Computed values

Q: What does ωB97M-V/SMD//B3LYP-D4 give for aqueous Si–N bond cleavage in Si(OH)3-N(SiH3)2 (Si3N4 cluster model) by H2O with the assistance of NH3 (3 added explicit waters, c(etchant) = 1 mol/L, along the associative path) (remark: this method missed its lab check; ωB97M-V's Si-N barriers are far below those from measured etch rates)?
A: The gas-phase ΔEel part of the activation Gibbs energy at 25 °C is 8.9 kJ mol⁻¹, the implicit solvation term in ΔG‡ (25 °C) is -2.2 kJ mol⁻¹, the zero-point energy contribution to the Gibbs free energy of activation at 25 °C is 8.0 kJ mol⁻¹, the ΔH‡_thermal (25 °C, excl. ZPE) is -4.9 kJ mol⁻¹ and the entropic contribution (−TΔS‡) to the Gibbs free energy of activation at 25 °C is 65.3 kJ mol⁻¹.

Q: What does RPBE give for Al2O3 (#167) (corundum structure, (11-20)[1-100] shear, all other stress components relaxed)?
A: The τ_true(γ = 15.7%) is 15.7 GPa.

Task: estimate the DFT (r2SCAN) result for a dangling bond on twofold Si-coordinated N with H added near the Si3N4/Si(001) interface (4.2 Å into the a-Si3N4 from interface 2) (remark: one site in one model; shallow levels aren't counted; a lower structure may be missing).
Answer: stable defect charge state q from VBM to CBM of Si 0.00 e

Task: estimate the B2GP-PLYP-D3(BJ)//ωB97X-D3(BJ) result for gaseous Co(SiCl3)(CO)2 (name: dicarbonyl(trichlorosilyl)cobalt) (remark: not checked against measurements; a ground state's spin is unsure).
Answer: vertical ionization potential 8.38 eV

Q: What does rev-vdW-DF2//r2SCAN+rVV10 give for the reaction C (second layer) + Si (top layer) → C (top layer) + Si (second layer) (direct exchange between the top two layers; the two bonded atoms swap places directly, with no adatom or vacancy to help) on biaxially strained Cl-covered Si(001)-(2×1), ε = +3.0% (cell cross-section 2.51 nm² parallel to the surface) (remark: not checked against measurements)?
A: The forward reaction barrier, Ea,fwd is 2.40 eV and the activation energy of the reverse reaction starting from an intermediate is 1.34 eV.

Task: estimate the LAK on r2SCAN geometries result for an O atom (bonded to 2 In and 1 Ga at 1.83 to 2.21 Å) in amorphous InGaZnO4 (defect-free, quenched sample 8) (remark: such values missed their lab check; a learned potential made the glass).
Answer: ¹⁷O NMR quadrupolar coupling parameter C_Q -4.70 MHz

Q: What does transition-state theory on optB88-vdW//r2SCAN+rVV10 give for the reaction MoO2Cl2 → MoO2Cl* + Cl* at a full inhibitor layer of butanal (bound by butanal → C4H7O* + H*; 3.8 per nm²), less one molecule per cell, on bare C54-TiSi2(001) (1.57 nm² cell, gas at 10 Pa) (remark: not checked against measurements; an unconfirmed saddle; other bonds change too; the inhibitors move aside, over an unknown barrier; the slab has a lower form; with estimated vibrations)?
A: The common logarithm of the rate coefficient for the reverse process (per second) at 400 °C is 2.5.

Task: estimate the r2SCAN+rVV10 result for a free-standing (001) slab of polar orthorhombic (Pca21) ZrO2 with 4 cation layers (bare slab, polar direction along c, face labels follow the polarization of the bulk-truncated structure) (remark: not checked against measurements; the film left that phase as it relaxed, and what it became depends on the search).
Answer: effective co-ordination number of cation layer 1, counting inwards from the face with positive bound polarisation charge 4.8, effective co-ordination number of cation layer 2, counting inwards from the face with positive bound polarisation charge 6.0, effective co-ordination number of cation layer 3, counting inwards from the face with positive bound polarisation charge 6.0 and effective co-ordination number of cation layer 4, counting inwards from the face with positive bound polarisation charge 4.8

Task: estimate the r2SCAN+rVV10//PBE0-D3(BJ) result for the gas-phase reaction Al(CH2CHCH2)I2 → Al(CH2CHCH2)I + I (remark: not checked against measurements).
Answer: ΔrH(298 K) 301.9 kJ mol⁻¹

Q: What does DFT-PBEsol give for the band of the symmetric Ge-H stretch of GeH3 bonded to Si (one mode per cell) at the reacting site after the step GeH4(g) → GeH3* + H* (at two bonded surface atoms (bare Si and bare Si)) on otherwise H-saturated Si(110) surface (cell covering 1.3 square nanometres) (remark: not checked against measurements; the product may have lower forms; rough, from few k-points)?
A: The IR intensity per cell summed over both in-plane directions is 1.6 km/mol.

Task: estimate the DFT-PBEsol result for an Nb(110) substrate with a pseudomorphic W coating (remark: the same calculation in r2SCAN+rVV10 missed its lab check on wetting).
Answer: formation energy per atom of monolayer 1 relative to the unstrained bulk metal (negative = wetting) 0.55 eV, formation energy per atom of monolayer 2 relative to the unstrained bulk metal 0.03 eV, formation energy per atom of monolayer 3 relative to the unstrained bulk metal 0.09 eV, Δγ = (EML/sub − E_sub − N E_bulk)/A 1.17 J m-2, cohesive energy per atom of the first monolayer on the substrate, including film–substrate bonding, vs. free atoms (positive = bound) 8.59 eV and ΔE_bury per atom (first ML beneath one substrate layer) -0.55 eV

Q: What does PBEsol on r2SCAN+rVV10 geometries give for t-BaTiO3(001) (space group P4mm) between Co-terminated CoAl(001) electrodes in short circuit (tFE = 17 cation layers, BaO-terminated, CoAl (CsCl type) strained to the FE lattice, sharp interfaces, single domain) (remark: not checked against measurements; sensitive to spin; carriers spilled into the film in r2SCAN+rVV10, so barriers and fields reflect a pinned band edge, not the interface)?
A: The Ez in the film (+z along the out-of-plane polarization) is -1.9 MV/cm.

Task: estimate the DFT (r2SCAN) result for Al substituting for Si at the (211) twin boundary in C11b MoSi2 (Si-site substitution, d = 3.4 Å from the GB plane, GB area per solute 0.85 nm²) (remark: not checked against measurements).
Answer: E_seg vs. substitutional solute in bulk MoSi2 (E_seg < 0: segregation favored) 0.03 eV

Q: What does r2SCAN+rVV10 give for tetragonal (P4mm) BaTiO3(001) sandwiched between short-circuited Pt(001) electrodes (13 cation planes thick, ending in BaO, fcc Pt strained to fit the film, abrupt single-domain model, planes counted from the interface that the polarization points away from) (remark: not checked against measurements)?
A: The mean QTAIM charge of the cations in cation plane 1 is 1.50 e, the mean QTAIM charge of the cations in cation plane 2 is 2.26 e, the mean QTAIM charge of the cations in cation plane 3 is 1.57 e, the mean QTAIM charge of the cations in cation plane 4 is 2.28 e, the mean QTAIM charge of the cations in cation plane 5 is 1.57 e and the mean QTAIM charge of the cations in cation plane 6 is 2.28 e.

Task: estimate the hybrid DFT (HSE06) result for polar orthorhombic (Pca21) HfO2 with N on 3.12% of the anion sites and F on 3.12% of the anion sites (stress-free, Hf32O60N2F2 cell) (remark: not checked against measurements).
Answer: cell length a 5.246 Å, b lattice parameter 5.041 Å and unit-cell edge c 5.077 Å

Task: estimate the r2SCAN + Boltzmann transport result for CsCl-type RhAl(100), Rh termination, smooth bare surface ((1×1) surface cell) (remark: this method missed its lab check on pure metals).
Answer: degree of diffuse electron scattering, 1 - p (0 when purely specular) 0.021, resistivity size-effect coefficient per surface, Δρ × t, thick-film limit 0.88 μΩ cm nm, non-specularity 1 − p of electron scattering, unrelaxed geometry (0 if specular) 0.022 and dρ/d(1/t) per surface in the thick-film limit for specularity parameter p = 0 41.83 μΩ cm nm

Q: What does RPBE on r2SCAN geometries give for interstitial Zn in amorphous TaN (largest-void insertion with ionic relaxation, mean of the per-site values) (remark: not checked against measurements; a learned potential made the glass; the glass settled further at some sites)?
A: The formation energy in the Zn-rich limit (bulk Zn reference) is 1.46 eV.

Task: estimate the DFT (r2SCAN) result for an O atom (bonded to 1 Ga and 2 Zn at 1.76 to 1.93 Å) in amorphous In-Ga-Zn oxide (In:Ga:Zn = 2:1:1) (defect-free, quenched sample 7) (remark: such values missed their lab check; a learned potential made the glass).
Answer: ¹⁷O NMR quadrupolar coupling parameter C_Q 4.70 MHz and electric-field-gradient (EFG) asymmetry η 0.78

Task: estimate the B2GP-PLYP-D3(BJ)//ωB97X-D3(BJ) result for the gas-phase DEA reaction TeO2Cl2 + e⁻ → TeO2Cl⁻ + Cl (remark: not checked against measurements).
Answer: thermochemical onset at 0 K -2.31 eV

Task: estimate the DFT-PBEsol result for Ge randomly substituted for Si in CoSi2 (#225) (12.1 defects per 100 lattice sites, i.e. 18% of the Si sublattice).
Answer: DOS at EF 0.33 states/(eV atom)

Q: What does BEEF-vdW on rescaled rev-vdW-DF2 geometries give for one tin atom replacing a host atom in the outermost atomic plane of the stepped (10-15) face of ruthenium (remark: the same calculation in rev-vdW-DF2 missed its lab check on pure metals)?
A: The energy change on replacing one ruthenium atom with tin (source: solid α-tin, sink: solid ruthenium) is -2.17 eV and the E_seg (vs. equivalent site 3.9 Å deep, negative when this site is preferred) is -2.77 eV.

Q: What does PBE0-D3(BJ)//ωB97X-D3(BJ) give for the gas-phase ion-pair dissociation e⁻ + CH2FCHF2 → CHF2CH2⁺ (rearranged) + F⁻ + e⁻ (parent molecule: 1,1,2-trifluoroethane) (remark: not checked against measurements)?
A: The thermochemical onset at 0 K is 8.95 eV.

Task: estimate the PBEsol on HSE06 geometries result for the mean line of the regular Si atoms inside the amorphous SiO2 in a stack of bilayer of a-HfO2 on top of a-SiO2 (remark: one small model of the interface; the frozen core made Si's shifts 12% too large in test molecules).
Answer: spread (standard deviation) of initial-state 2p core-level shifts among silicon atoms 0.20 eV

Q: What does RPBE//r2SCAN+rVV10 give for the reaction N-H* + SiH2(NEt2)2 → N-SiH(NEt2)2* + H2 (first ligand exchange) on NH2/NH-terminated β-Si3N4(0001) (6.0 and 6.0 nm⁻², respectively) (calculated in a cell of 1.50 square nanometers) (remark: not checked against measurements)?
A: The adsorption energy E_ads of the reactant (negative = exothermic) is 0.56 eV, the energy of reaction ΔEr (reactants and products both separated) is 0.47 eV, the reaction energy at the best site found, after byproduct desorption and relative to the separated reactants is 0.29 eV, the reaction energy ΔE from non-interacting reactants to adsorbed products, desorption not included is 0.52 eV and the energy of desorption of the volatile reaction product is -0.05 eV.

Q: What does DFT (r2SCAN) give for Mn-substituted polar orthorhombic Hf0.5Zr0.5O2 with Mn on 9.38% of cation sites and 4.69% of the O sites vacant to compensate it (σ = 0, Zr15Hf14Mn3O61 SQS (one configuration), monodomain, direction 1 = longest axis, direction 3 = +P defined from the fluorite structure) (remark: not checked against measurements)?
A: The d33 is -1.7 pm/V, the d31 is 0.4 pm/V, the d32 is -2.8 pm/V, the d15 is 1.2 pm/V, the d24 is 12.2 pm/V and the effective piezoelectric coefficient d33,f of a clamped film along c is -2.54 pm/V.

Task: estimate the RPBE//rev-vdW-DF2 result for the reaction Ir(C2H4)2Cp(g) + 9 HCOOH(g) → Ir(s) + 18 CO(g) + 31/2 H2(g) (remark: this method missed its lab check, putting depositions too far uphill).
Answer: ΔE_elec of reaction 18.02 eV, Gibbs free energy of reaction at 200 °C and 1 bar partial pressure of each gas -1.35 eV, Gibbs free energy of reaction at 300 °C and 1 bar partial pressure of each gas -4.57 eV and Gibbs free energy of reaction at 400 °C and 1 bar partial pressure of each gas -7.81 eV

Q: What does ωB97X-D3(BJ) give for the transition state of the gas-phase abstraction Ir(MeCp)(chd) + CH3 → Ir(cyclo[CH2CHCHCHCHCH])(MeCp) + CH4 (doublet path; chd: 1,3-cyclohexadiene)?
A: The distance between the C and H atoms of the bond being broken is 1.28 Å, the C-H Mayer bond order (breaking bond) is 0.55, the length of the developing carbon–hydrogen bond is 1.42 Å and the MBO of the forming C–H bond is 0.49.

Q: What does rev-vdW-DF2//r2SCAN+rVV10 give for the reaction Al(Me2amd)3* → Al vacancy + Al(Me2amd)3(g) (Me2amd = N,N'-dimethylacetamidinate) at a top Al atom (originally bonded to 5 F) on α-AlF3(01-12) at its fivefold site (1.92 nm² cell) (remark: not checked against measurements; a state may be metastable)?
A: The ΔE_des of the etch product is 3.85 eV.

Task: estimate the DFT (LDA) result for Ni-substituted polar orthorhombic HfO2 with Ni on 6.25% of cation sites and 3.12% of the O sites vacant to compensate it (σ = 0, Hf30Ni2O62 SQS (one configuration), monodomain, direction 1 = longest axis, direction 3 = +P defined from the fluorite structure) (remark: not checked against measurements; the gap is narrow, which makes responses unsure).
Answer: 33 component of the piezoelectric stress tensor e -0.97 C/m2, 31 component of the piezoelectric stress tensor e -0.70 C/m2, 32 component of the piezoelectric stress tensor e -1.05 C/m2, 15 component of the piezoelectric stress tensor e 0.00 C/m2 and 24 component of the piezoelectric stress tensor e 0.67 C/m2

Q: What does r2SCAN+rVV10 give for a free-standing (100) film of 6 cation layers cut from body-centred tetragonal (P42/mnm) GaN (Miller indices referred to a 5.5 × 5.5 × 3.2 Å cell, clean surface) (remark: not checked against measurements)?
A: The surface energy γ (mean of both faces) is 1.49 J m-2, the E − E_bulk(wurtzite, P63mc) is 396.1 meV per cation, the energy of the crystal that it was cut from relative to the bulk wurtzite (P63mc) phase is 125.9 meV per cation and the abs(E_vac(top face) − E_vac(bottom face)) is 0.00 eV.

Q: What does CCSD(T)-corrected RPA+rSE//r2SCAN+rVV10 give for H2S on the clean, siloxane-closed (0001) surface of α-quartz SiO2 (molecular adsorption, coverage 0.70 nm⁻²) (remark: not checked against measurements)?
A: The Ead (negative values indicate attraction to the surface) is -0.17 eV.

Q: What does RPBE//r2SCAN+rVV10 give for the etch step ClF3(g) → Cl (on 1 Si) + 2 F (each on 1 Si) + F (on 2 Ni) (ClF3 breaking its Cl-F bond) on clean (010) surface of orthorhombic NiSi (Pnma setting with b < a and b < c) (simulation cell with a 1.13 nm² cross-section parallel to the surface) (remark: not checked against measurements; the surface is metastable, as it has a lower form)?
A: The energy of the product relative to the separated reactants is -10.25 eV.